HSE06, on the structure from r2SCAN gives GaGd3O6 in Cmc21, no. 36 an electronic permittivity of 3.81.